[r2SCAN+rVV10] clean Si(111)-2×2 with adatoms, band of the bend of SiH bonded to four Si (2 modes per cell) at the reacting site after the step Si2H6(g) → Si2H5* + H* (at an adatom and the nearest rest atom (bare Si and bare Si)), 1.5 nm² cell (remark: the product may have lower forms): mean harmonic wavenumber weighted by IR intensity = 575 1/cm, harmonic frequency with H replaced by D = 422 1/cm
[rev-vdW-DF2] alpha-cristobalite SiO₂ (101) surface carrying 4.9 × 10¹⁴ single silanols/cm², band of the Hf-O stretch of OH bonded to Hf (mixed with the motion of the slab's own bonds; the highest in wavenumber of 3 such; one mode per cell) at the reacting site before the step Hf-O-H* + HfCl4 → Hf-O-HfCl3* + HCl (earlier: HfCl4 binds at O-H and loses Cl as HCl, then H2O replaces the grafted group's Cl with OH, releasing HCl (three times)), 1.6 nm² cell (remark: such values missed their lab check in r2SCAN+rVV10; less sure, as it couples to atoms that were held): vibrational frequency in the harmonic approximation = 682 1/cm